First-principles data

crystal; space group; case; functional; total magnetic moment in charge state +1 [Bohr magnetons]
quartz (SiO2); P3_221, trigonal; aluminum substituting for silicon paired with carbon substituting for oxygen (AlSi–CO); HSE; 0